Calculated properties

| formula | symmetry | case | theory | conduction band minimum below the vacuum level [eV] |
|---|---|---|---|---|
| AuSnSb$_2$ | I$\bar{4}$2d | (110) facet, 9.0 Å film | r²SCAN+D3(BJ) | 4.59 |
| Cu$_2$HfSe$_3$ | C2/m | (110) facet, 3.7 Å film | DFT-HSE06 | 4.11 |